First-principles data

tetragonal TlBaLiSb2 in I-4m2, #119, on the lattice of LiBaInSb2 | DFT (PBEsol) | density of states within about 0.2 eV of the Fermi level: 0.208 states/eV per atom
Mn5S2Te3 in R3m, on the lattice of Zn5S2Te3 | DFT (PBEsol) | density of states within about 0.2 eV of the Fermi level: 0.743 states/eV per atom | spin polarisation near the Fermi level: -21.16 % | largest spin moment on one atom: 4.116 μB
orthorhombic CuSrBaAs2 in Cmc21, #36, +3% shear strain between [001] and [010] | r2SCAN meta-GGA (remark: doubtful: it relaxed to a cell whose proportions differ from the given one's by over 8%) | density of states within about 0.2 eV of the Fermi level: 0.592 states/eV per atom | energy relative to the unstrained cell: 1.524 meV/atom | shear stress: 0.555 GPa
tetragonal NiPdMg2 in P4/mmm, #123 | DFT (PBEsol) | density of states within about 0.2 eV of the Fermi level: 0.341 states/eV per atom | Drude plasma energy (mean over directions): 6.092 eV | Drude plasma energy (in the basal plane): 5.411 eV | Drude plasma energy (along c): 7.265 eV | resistivity times mean free path, ρλ (mean over directions): 11.86 10⁻¹⁶ Ω m² | resistivity times mean free path, ρλ (in the basal plane): 15.12 10⁻¹⁶ Ω m²
orthorhombic PtCuMoTa in Pmmm, #47 | DFT-LDA | density of states within about 0.2 eV of the Fermi level: 0.928 states/eV per atom | mean Fermi velocity: 3.799 10⁵ m/s
orthorhombic Cu2SnS3 (dicopper tin trisulfide) in Imm2, #44, -1% biaxial strain in the (001) plane | PBEsol+D3(BJ) | density of states within about 0.2 eV of the Fermi level: 0.060 states/eV per atom
Rh2PdZn3 in P4/mmm | DFT-LDA | density of states within about 0.2 eV of the Fermi level: 0.428 states/eV per atom
hexagonal CrMoWC3 in P-6, #174 | DFT-LDA | density of states within about 0.2 eV of the Fermi level: 0.240 states/eV per atom
Sc4S in R-3m, at 1 GPa | r2SCAN+D3(BJ) | density of states within about 0.2 eV of the Fermi level: 1.192 states/eV per atom
D03 AlCu3, +1.5% uniaxial strain along [111], other dimensions held | DFT (PBEsol) | density of states within about 0.2 eV of the Fermi level: 0.268 states/eV per atom | mean Fermi velocity: 11.68 10⁵ m/s | energy relative to the unstrained cell: 2.455 meV/atom | uniaxial stress, positive in tension: 4.332 GPa
monoclinic Al2Ag2Mg in C2/m, #12, +1.2% biaxial strain in the (001) plane | HSE06 hybrid DFT | density of states within about 0.2 eV of the Fermi level: 0.199 states/eV per atom | mean in-plane stress, positive in tension: 1.539 GPa
hexagonal RuWHfC in P-6m2, #187 | DFT (PBEsol) | density of states within about 0.2 eV of the Fermi level: 0.480 states/eV per atom | shear modulus (Hill average): 119.0 GPa | Young's modulus (Hill average): 310.4 GPa | elastic constant C11: 434.4 GPa | elastic constant C12: 172.0 GPa | elastic constant C13: 165.2 GPa
PtAu3 in C2/m, +2.4% biaxial strain in the (001) plane, other dimensions held | DFT (PBEsol) (remark: doubtful: the average over energy may be far from the value at the Fermi level itself, and can even change the other way) | density of states within about 0.2 eV of the Fermi level: 0.413 states/eV per atom
orthorhombic Al2NiRu2Ti in Cmmm, #65 | WC | density of states within about 0.2 eV of the Fermi level: 0.228 states/eV per atom
Ir3PtAl4 in P4/mmm | LAK | density of states within about 0.2 eV of the Fermi level: 0.174 states/eV per atom
AgTi5 in P-6m2 | r2SCAN meta-GGA | density of states within about 0.2 eV of the Fermi level: 0.991 states/eV per atom | Drude plasma energy (mean over directions): 2.760 eV | Drude plasma energy (in the basal plane): 3.244 eV | Drude plasma energy (along c): 1.347 eV | resistivity times mean free path, ρλ (mean over directions): 15.92 10⁻¹⁶ Ω m² | resistivity times mean free path, ρλ (in the basal plane): 11.70 10⁻¹⁶ Ω m²